DFT results

diamond cubic Si, interstitial scandium (Sc_i), most stable geometry for each charge state by DD-r2SCAN (remark: the spin is unsure) => lowest principal value of the defect elastic dipole, q = +1, Fermi energy at the valence-band maximum (expansion positive) 8.0 eV, intermediate principal value of the elastic dipole tensor (positive = expansive) for charge state +1, Fermi level at the VBM 8.0 eV, largest elastic dipole eigenvalue at charge +1, Fermi energy at the valence-band maximum (positive if the lattice expands) 9.8 eV
ZrHfO4 (No. 7), vacancy–fluorine defect pair (V_Hf–F_O), atomically ordered alloy, global-minimum geometry for each charge state q by r²SCAN (remark: not checked against measurements) => lowest principal value of the defect elastic dipole, q = -3, Fermi energy at the valence-band maximum (expansion positive) 2.7 eV, intermediate principal value of the elastic dipole tensor (positive = expansive) for charge state -3, Fermi level at the VBM 11.9 eV, largest elastic dipole eigenvalue at charge -3, Fermi energy at the valence-band maximum (positive if the lattice expands) 14.2 eV